Computed values

amorphous In-Ga-Zn oxide (In:Ga:Zn = 2:1:2), O atom (of a hydroxyl; neighbours Zn at 2.10 Å (which has 4 O), In at 2.19 Å (6 O), In at 2.19 Å (5 O); H at 0.995 Å; 0.99 Å from the defect) at interstitial H (charge -1; as a hydroxyl; nearest metals In at 2.6 Å, Zn at 2.7 Å, In at 2.7 Å, In at 2.7 Å and In at 2.8 Å) by HSE06 on r2SCAN geometries (remark: such values missed their lab check; a learned potential made the glass; it may ionize in a larger cell; metals trap two of the electrons, and in HSE06 such forms are almost never as stable as charge +1; includes a lasting rearrangement of the glass) -> C_Q(¹⁷O) -4.61 MHz, EFG tensor asymmetry 0.80
low-density a-InGaZnO4 (ρ = 5.53 g/cm³), O atom (bonded to 2 In and 1 Ga; 1.96 Å from the defect) at interstitial H (charge -1; as a hydroxyl; nearest metals Zn at 2.6 Å, In at 2.8 Å, Ga at 2.9 Å, Ga at 2.9 Å and In at 3.1 Å) by LAK on r2SCAN geometries (remark: such values missed their lab check; a learned potential made the glass; it may ionize in a larger cell; metals trap two of the electrons, and in HSE06 such forms are almost never as stable as charge +1) -> C_Q(¹⁷O) 4.00 MHz
gaseous ZrEt4, name: tetraethylzirconium by ωB97X-D3(BJ) -> ZPE correction 6.903 eV
the transition state of the gas-phase abstraction SiH3I + H → SiH3 + HI, doublet path by ωB97X-D3(BJ) -> imaginary frequency magnitude 188 1/cm, sum of Hirshfeld charges on the atoms of the first reactant -0.01 e, fragment spin population of reactant 1 0.63
gas-phase reaction S(NEt2)2 → SH(NEt2) + EtN=CHMe by PBE0-D3(BJ) -> magnitude of the imaginary vibrational frequency at the first-order saddle point 505 1/cm, C···H separation in the TS structure for the bond undergoing scission 1.301 Å, S···N separation in the TS structure for the bond undergoing scission 2.380 Å, TS S-H bond distance (bond being made) 1.693 Å
the gas-phase reaction Si(CH3)3(N(C(CH3)(NCH(CH3)2))(CH(CH3)2)) → CH3CH(CH3)NC(CH3)NC(CH3)CH3 + SiH(CH3)3 by RPBE//PBE0-D3(BJ) (remark: the same calculation in ωB97M-V missed its lab check on main-group barriers) -> ΔH‡_298 (single step) 200.8 kJ mol⁻¹
TaSi2 (P6_222), Ni interstitial by optB86b-vdW on r2SCAN geometries (remark: not checked against measurements) -> E_sol(Ni) vs. bulk Ni 1.03 eV
the product complex of the gas-phase ligand exchange WF6 + Al(CH3)3 → W(CH3)F5 + Al(CH3)2F, singlet by ωB97M-V//ωB97X-D3(BJ) (remark: not checked against measurements) -> ΔH(298 K) relative to separated reactants -144.4 kJ mol⁻¹
a-Al2O3 slab with 7.2 surface OH per nm², reaction O-H* + HfCpCl3 → O-Hf(C5H5)Cl2* + HCl (HfCpCl3 = trichloro(cyclopentadienyl)hafnium), 1.11 nm² cell, gas at 10 Pa by transition-state theory on rev-vdW-DF2//r2SCAN+rVV10 (remark: not checked against measurements; one patch of a glass that a learned potential made; other bonds change too; the slab has a lower form; with estimated vibrations) -> Arrhenius activation energy of the gaseous product's desorption step, 250 °C 0.45 eV, log10 k_des (k_des in s⁻¹) for the gaseous product at 250 °C 10.9
Al (Fm-3m), H_i-S_Al defect pair (S off-center), 108-site supercell, 2.65 Å apart, sharing 2 host neighbours, H beside 4 Al, S beside 3 Al by PBEsol on rescaled r2SCAN geometries (remark: not checked against measurements; takes r2SCAN's k-mesh correction, which is too large for this functional; may include binding to the vacancy beside S) -> pair binding energy (positive when binding is favorable) 0.107 eV
Ga_Si defect 3.1 Å beneath the Ni-terminated (100) surface of δ-Ni2Si, axes b < a < c by RPBE on rescaled rev-vdW-DF2 geometries (remark: the same calculation in rev-vdW-DF2 missed its lab check on pure metals) -> segregation energy ΔE_seg referenced to a like site 3.5 Å beneath the surface (negative values favour this site) 0.05 eV
(0001)-oriented wurtzite AlN between shorted (110)-oriented molybdenum electrodes, 8 cation planes thick, bcc Mo strained to fit the film, abrupt single-domain model by LDA on r2SCAN+rVV10 geometries (remark: not checked against measurements) -> out-of-plane electric field in the film (negative when opposite to the polarization) 3.3 MV/cm
product complex of the gas-phase ligand exchange Cu(iPr-amd) + AlH3 → CuH + AlH2(iPr-amd), singlet; iPr-amd: N,N'-diisopropylacetamidinate by r2SCAN-D4//ωB97X-D3(BJ) (remark: not checked against measurements) -> ΔH(298 K) relative to separated reactants -303.5 kJ mol⁻¹
an isolated pair of neutral Ge and La atoms, lowest electronic state found, head-on collision, by centre-of-mass energy by scalar-relativistic Hartree-Fock (remark: not checked against measurements) -> minimum interatomic separation R_min in a collision at 1000 eV 0.669 Å, minimum interatomic separation R_min in a collision at 3000 eV 0.4724 Å
an extra Ru atom in amorphous SiBCN with 8% H, charge +4, Fermi level at mid-gap, mean over cells' lowest sites by PBEsol on r2SCAN geometries (remark: not checked against measurements; the glass is a bond-switching model; the guest binds to a flaw of the glass in some cells; the glass settled further in some cells; charge or spin leaves the guest in some cells) -> incorporation energy with respect to bulk Ru 5.68 eV, dissolution energy with respect to a free Ru atom -2.09 eV
H/Si(111) at a coverage of one H on every top-layer Si atom, etch step (*Si)GeH(OH)2 + HCl(g) → *SiH + GeHCl(OH)2(g) (HCl breaking the last Ge-Si back bond), 1.15 nm² cell by transition-state theory on r2SCAN+rVV10 (remark: this method missed its lab check on barriers) -> log base 10 of the number of barrier crossings per second per open site from the gas at 25 °C and 1 Torr -16.8, log base 10 of the number of barrier crossings per second per open site from the gas at 250 °C and 1 Torr -8.7, log base 10 of the number of barrier crossings per second per open site from the gas at 600 °C and 1 Torr -4.2, log10 k (k in s⁻¹, reaction from the adsorbed state, 25 °C) -13.1, log10 k (k in s⁻¹, reaction from the adsorbed state, 250 °C) -2.2, log10 k (k in s⁻¹, reaction from the adsorbed state, 600 °C) 3.5
3C-SiC (F-43m), Fe on C's site, in the growth that favours it most, with chemical potentials relative to the elements of -0.17 eV for Fe and -0.22 eV for C by r2SCAN with HSE06 band edges (remark: the defect may not keep this charge in a larger cell; not checked against measurements) -> formation energy at the VBM for charge state -1 8.62 eV
an extra Cu atom in amorphous SiO2, charge -1, Fermi level at mid-gap, mean over cells' lowest sites by r2SCAN+rVV10 on r2SCAN geometries (remark: not checked against measurements; a learned potential made the glass) -> incorporation energy with respect to bulk Cu 4.29 eV, dissolution energy with respect to a free Cu atom 0.15 eV
a 5-atom Co cluster on α-cristobalite SiO2(101) with 4.9 Si-CH3 per nm², lowest heaped or upright form by r2SCAN+rVV10 -> min. d(Co–Co), intracluster 2.23 Å, shortest distance to a surface H atom 1.79 Å, Bader net charge on the supported cluster (positive = electron-deficient) 0.08 e, net spin magnetisation of the cluster by Hirshfeld partitioning 10.9 μ_B, cluster–support adhesion energy, E_adh (gas-phase cluster fixed in the adsorbed geometry as reference, positive for binding) 1.03 eV
2H-WS2 (P6_3/mmc), Mg incorporated on the W sublattice by HSE06 hybrid DFT -> (-/0) CTL above the VBM 0.26 eV, (-/0) CTL below the CBM 1.33 eV, (2-/-) CTL above the VBM 0.95 eV, (2-/-) CTL below the CBM 0.64 eV
V_O with 2 added F near the a-Al2O3/a-InGaZn4O7 interface, 0.2 Å into the amorphous Al2O3 from interface 1 by HSE06 hybrid DFT (remark: one site in one model; a nearby site is lower; a lower state of another sort isn't counted; not checked against measurements) -> E_bind(2 F) referenced to free atoms, positive for binding, q = +1 for both initial and final states 7.86 eV
amorphous Si3N4 with surface densities of 4.3 NH2 and 4.3 NH per nm², (2,4-dimethylpentadienyl)(ethylcyclopentadienyl)ruthenium adsorbed on a full inhibitor layer of acetic acid (bound by AcOH + NH2* → C2H3O2* + NH3; 4.3 per nm²), 1.16 nm² cell by transition-state theory on HSE06-D3(BJ)//r2SCAN+rVV10 (remark: not checked against measurements; one patch of a glass that a learned potential made; the slab has a lower form; with estimated vibrations) -> activation energy of non-dissociative desorption at 250 °C (Arrhenius) 0.88 eV, log10(k_des/s⁻¹) for molecular desorption at 150 °C 8.3, log10(k_des/s⁻¹) for molecular desorption at 250 °C 10.4, log10(k_des/s⁻¹) for molecular desorption at 350 °C 11.7
gaseous ZnMe(OH)⁺, doublet, cation of: hydroxo(methyl)zinc by ωB97X-D3(BJ) -> Zn-C internuclear distance 2.163 Å, Zn-O internuclear distance 1.755 Å, C–Zn–O angle 178 degrees
Si2N2O (Cmc2_1), O vacancy adjacent to a N antisite on the O site, charge 0, spin 1/2, about Cs symmetry, nucleus: N with 2 Si at 1.69 Å, part of the defect and with the most spin by HSE06 hybrid DFT -> spin-up minus spin-down p occupation in the atom's PAW sphere 0.519 electrons
monoclinic ZrO2, H interstitial adjacent to the F interstitial, charge +1, spin 1/2, about C1 symmetry, nucleus: Zr with 7 O at 2.05 to 2.28 Å, 4.29 Å from the atom with the most spin by DD-PBE0 on HSE06 geometries (remark: the isotropic part is numerically unsure by about 3 MHz; the isotropic part lacks core polarization) -> isotropic ⁹¹Zr HFCC -9.54 MHz
tricarbonyl(1,3-cyclohexadiene)ruthenium adsorbed on bare W(110), coverage 0.88 per nm², intact by rev-vdW-DF2 (remark: the same calculation in r2SCAN+rVV10 missed its lab check; at best metastable, as a reacted form is lower in r2SCAN+rVV10) -> E_ads (negative for stable adsorption) -5.12 eV
fluorinated hexagonal wurtzite (P6_3mc) ZnO(10-10) with 11.9 F/nm², reaction Zn(OCH3)2* → Zn vacancy + Zn(OCH3)2(g) at a top Zn atom (originally bonded to 4 F and 1 O), 1.34 nm² cell by HSE06-D3(BJ)//r2SCAN+rVV10 (remark: not checked against measurements; the surface is metastable, as it has a lower form) -> desorption energy of the etching product 3.32 eV
amorphous InGaO_x (In/Ga = 2/1), O atom (bonded to 3 In and 1 Ga; 2.48 Å from the defect) at interstitial H (charge -1; as a hydroxyl; nearest metals In at 2.5 Å, Ga at 2.5 Å, In at 2.6 Å, In at 2.6 Å and In at 2.9 Å) by HSE06 on r2SCAN geometries (remark: such values missed their lab check; a learned potential made the glass; it may ionize in a larger cell; metals trap two of the electrons, and in HSE06 such forms are almost never as stable as charge +1; includes a lasting rearrangement of the glass) -> C_Q(¹⁷O) 2.54 MHz
amorphous GaZnO_x (Ga/Zn = 1/5), O atom (bonded to 4 Zn; 2.83 Å from the defect) at an O vacancy (charge +2; the missing O was bonded to 4 Zn; nearest metals Zn at 1.9 Å, Zn at 2.4 Å, Zn at 2.7 Å, Zn at 2.8 Å and Ga at 3.1 Å) by HSE06 on r2SCAN geometries (remark: such values missed their lab check; a learned potential made the glass; includes a lasting rearrangement of the glass) -> C_Q(¹⁷O) 4.59 MHz
elementary step Me-amd_ads + HCOOH_ads → HMe-amd_ads + HCOO_ads on the (0001) facet of Ru, HMe-amd: N,N'-dimethylacetamidine, Me-amd: N,N'-dimethylacetamidinate by optB88-vdW//rev-vdW-DF2 (remark: not checked against measurements) -> ΔE_rxn (species adsorbed separately) -0.71 eV
the gas-phase reaction Te(NMe2)2 + H2O → Te(NMe2)(OH) + HNMe2 by transition-state theory on ωB97M-V//PBE0-D3(BJ) (remark: not checked against measurements; the barrier from the reactants' complex may be much higher) -> log10(k′/s⁻¹), with k′ the pseudo-first-order rate constant at 100 Pa co-reactant and 200 °C -1.9, log10(k′/s⁻¹), with k′ the pseudo-first-order rate constant at 100 Pa co-reactant and 300 °C -1.1, log10(k′/s⁻¹), with k′ the pseudo-first-order rate constant at 100 Pa co-reactant and 400 °C -0.5
hydrolysis of the Ge–Cl bond of Ge(OH)3-Cl in water, 3 further explicit waters, in pure water, associative path by r2SCAN-D4/SMD//B3LYP-D4 (remark: this method missed its lab check) -> Gibbs free energy of the reactant complex relative to the separated reactants at 25 °C 6.2 kJ mol⁻¹, G(TS1) − G(separated reactants) for Ge–O formation at 25 °C 19.6 kJ mol⁻¹, Gibbs free energy of the first intermediate (adduct) relative to the separated reactants at 25 °C -0.5 kJ mol⁻¹, relative Gibbs energy of the adduct INT2 (25 °C, separated reactants as zero) 9.5 kJ mol⁻¹, Gibbs free energy of TS3 (Ge-Cl bond cleavage) relative to the separated reactants at 25 °C 17.3 kJ mol⁻¹, Gibbs free energy change from the separated reactants to the product complex at 25 °C 0.9 kJ mol⁻¹